Computed values

Calculations on Ni (space group Fm-3m) (+1.5% uniaxial strain along [111], other dimensions held) with vdW-DF-cx yield a net moment of 0.63 μB/atom. In the lab, unstrained Ni (Fm-3m) shows a saturation moment per atom of 0.606 μB (extrapolated to 0 K). Calculations on Pt2PdFe2Mn (space group P4mm, tetragonal) (lattice fixed to that of MnFe2PdNi2) with HSE06 (remark: doubtful: it relaxed to a cell whose proportions differ from the given one's by over 8%) yield a net moment of 2.02 μB/atom. With HSE06, we obtain for NiCs2F5 (space group P4/mmm, tetragonal) a net moment of 0.00 μB/atom. Calculations on FeS6F2 (space group P-1, triclinic) (magnetic moments reversed on every other (001) plane) with r²SCAN+rVV10 yield a net moment of 0.00 μB/atom. With r²SCAN+D3(BJ), we obtain for VW2S4Se2 (space group P3m1, trigonal) (magnetic moments reversed on every other (0001) plane) a net moment of 0.00 μB/atom. With BEEF-vdW, we obtain for Co2CaO3 (space group Cmmm, orthorhombic) a net moment of 0.56 μB/atom. With PBEsol, we obtain for GaFe2La (space group P63/mmc, hexagonal) (lattice fixed to that of LaFe2Si) a net moment of 0.40 μB/atom. With r2SCAN, we obtain for RuCo3Rh (space group R3m) a net moment of 1.16 μB/atom. Calculations on Ir2USi2 (space group I4/mmm, tetragonal) with rVV10 yield a net moment of 0.00 μB/atom. Calculations on VSn2Se6 (space group C2/m) (+2% uniaxial strain along [010]) with HSE06+D3(BJ) (remark: doubtful: the k-mesh, or the interpolation on it, may be too coarse) yield a net moment of 0.13 μB/atom. With r2SCAN, we obtain for NiPt2 (space group Cmcm, orthorhombic) (lattice fixed to that of Ir2Ni) a net moment of 0.48 μB/atom. With rev-vdW-DF2, we obtain for VZr2S4Se2 (space group P3m1, trigonal) (at a pressure of 6 GPa) a net moment of 0.06 μB/atom.